atomic H adsorbed on TiN(111), with a full layer of F in the places of the next N, coverage of 1.08 nm⁻²
functional: RPBE
remark: an idealized termination; a bond of the surface opens
shortest bond from adsorbate H to surface Ti: 1.78 Å

SiHMe3 adsorbed on bare anatase TiO2(101), adsorbed without dissociation, 0.86/nm²
functional: r2SCAN+rVV10
shortest bond from adsorbate H to surface Ti: 2.08 Å
largest change in Si-H bond length on adsorption: 0.017 Å
largest change in Si-C bond length on adsorption: -0.010 Å

SiHMe3 adsorbed on bare C54-TiSi2(001), adsorbed without dissociation, 0.64/nm²
functional: optB88-vdW
remark: the thin slab distorts; the surface is metastable, as it has a lower form; at best metastable, as a reacted form is lower in r2SCAN+rVV10
shortest bond from adsorbate H to surface Ti: 1.94 Å